{"formula": "H₂F₃⁻-induced Si–Si cleavage of Si(SiH₃)(OH)₂-SiH₃ in water (cluster model for Si)", "case": "3 added explicit waters, c(etchant) = 1 mol/L, along the associative path", "xc": "PBE0-D3(BJ)/SMD//B3LYP-D4", "remark": "this method missed its lab check", "overall free-energy barrier ΔG‡ (25 °C, largest climb from the reactants or any earlier minimum) [kJ mol⁻¹]": 54.1, "per-bond log10 TST rate (rate in s⁻¹) for 1 M etchant at T = 25 °C": 3.3}
{"formula": "cleavage of the Si–O bond by aqueous NH₂O⁻ in the Si(OSiH₃)F₂-OSiH₃ cluster model of SiO₂", "case": "3 added explicit waters, c(etchant) = 1 mol/L, along the associative path", "xc": "ωB97M-V/SMD//B3LYP-D4", "remark": "this method missed its lab check", "overall free-energy barrier ΔG‡ (25 °C, largest climb from the reactants or any earlier minimum) [kJ mol⁻¹]": 70.0, "per-bond log10 TST rate (rate in s⁻¹) for 1 M etchant at T = 25 °C": 0.5}